Computed values

[r²SCAN+rVV10] Zn-Nb co-doped wurtzite GaN with 4.17% Zn and 2.08% Nb on the cation sites, no applied stress, one quasirandom Ga₄₅Zn₂NbN₄₈ supercell, single-domain homogeneous reversal by way of the h-BN-type structure: average anion displacement during polarization switching, measured against the cations = 1.274 angstrom, Z* of an anion averaged over its travel = -2.97 e
[r²SCAN+rVV10] Mg-doped polar orthorhombic HfO₂ (Pca2₁) with Mg on 3.12% of cation sites and charge-compensating vacancies on 1.56% of O sites, -1% biaxially strained (001) film, disorder represented by a single Hf₃₁MgO₆₃ SQS, concerted polarization flip via Pbcm as the oxygens pass between cations from one side of their plane to the other: average anion displacement during polarization switching, measured against the cations = 0.689 angstrom, Z* of an anion averaged over its travel = -1.99 e
[r²SCAN+rVV10] Zn-V co-doped wurtzite AlN with 33.3% Zn and 16.7% V on the cation sites, no applied stress, one quasirandom Al₂₄Zn₁₆V₈N₄₈ supercell, single-domain homogeneous reversal by way of the h-BN-type structure: average anion displacement during polarization switching, measured against the cations = 1.205 angstrom, Z* of an anion averaged over its travel = -3.04 e
[r²SCAN+rVV10] polar o-HfO₂ with 12.5% of the cations replaced by Ti, all stresses relaxed to zero, one SQS model Hf₂₈Ti₄O₆₄, homogeneous (not domain-wall) switching with polar and spacer layers swapped: average anion displacement during polarization switching, measured against the cations = 0.561 angstrom, Z* of an anion averaged over its travel = -1.96 e
[r²SCAN+rVV10] Hf₀.₅Zr₀.₅O₂ in space group Pca2₁ (No. 29), Hf₁₆Zr₁₆O₆₄ SQS (one configuration), (001) film strained biaxially by 0%, collective polarization reversal with role reversal of polar and spacer layers: average anion displacement during polarization switching, measured against the cations = 0.574 angstrom, Z* of an anion averaged over its travel = -1.96 e
[r²SCAN+rVV10] wurtzite Ga0.75Sc0.25N with Lu on 12.5% of the cation sites, stress-free, one quasi-random Ga30Sc12Lu6N48 cell, uniform polarization reversal through the layered hexagonal structure: average anion displacement during polarization switching, measured against the cations = 1.126 angstrom, Z* of an anion averaged over its travel = -3.04 e
[r²SCAN+rVV10] Ga-doped polar orthorhombic Hf₀.₅Zr₀.₅O₂ (Pca2₁) with Ga on 6.25% of cation sites and charge-compensating vacancies on 1.56% of O sites, 0% biaxially strained (001) film, disorder represented by a single Hf₁₅Zr₁₅Ga₂O₆₃ SQS, concerted polarization flip via Pbcm as the oxygens pass between cations from one side of their plane to the other: average anion displacement during polarization switching, measured against the cations = 0.745 angstrom, Z* of an anion averaged over its travel = -2.02 e
[r²SCAN+rVV10] La-doped polar orthorhombic Hf₀.₅Zr₀.₅O₂ (Pca2₁) with La on 6.25% of cation sites and charge-compensating vacancies on 1.56% of O sites, Hf₁₅Zr₁₅La₂O₆₃ SQS (one configuration), (111) film strained biaxially by -1%, collective polarization reversal with role reversal of polar and spacer layers: average anion displacement during polarization switching, measured against the cations = 0.549 angstrom, Z* of an anion averaged over its travel = -1.96 e
[r²SCAN+rVV10] polar orthorhombic (Pca21) ZrO2 with Mg on 6.25% of the cation sites and compensating vacancies on 3.12% of the O sites, stress-free, one quasi-random Zr30Mg2O62 cell, uniform polarization reversal through the tetragonal structure: average anion displacement during polarization switching, measured against the cations = 0.483 angstrom, Z* of an anion averaged over its travel = -1.98 e
[r²SCAN+rVV10] polar orthorhombic (Pca21) ZrO2 with Mg on 3.12% of the cation sites and compensating vacancies on 1.56% of the O sites, (111) film at +2% biaxial strain, one quasi-random Zr31MgO63 cell, uniform polarization reversal with the polar and spacer layers swapping roles: average anion displacement during polarization switching, measured against the cations = 0.491 angstrom, Z* of an anion averaged over its travel = -1.96 e
[r²SCAN+rVV10] wurtzite AlN with Mg on 16.7% of the cation sites and Ta on 8.33% of the cation sites, (0001) film at -1% biaxial strain, one quasi-random Al36Mg8Ta4N48 cell, uniform polarization reversal through the layered hexagonal structure: average anion displacement during polarization switching, measured against the cations = 1.205 angstrom, Z* of an anion averaged over its travel = -2.98 e
[r²SCAN+rVV10] w-AlN:La with La at 8.33% of cation sites, -3% biaxially strained (0001) film, disorder represented by a single Al₄₄La₄N₄₈ SQS, concerted polarization flip through the flat-layered hexagonal structure: average anion displacement during polarization switching, measured against the cations = 1.302 angstrom, Z* of an anion averaged over its travel = -2.90 e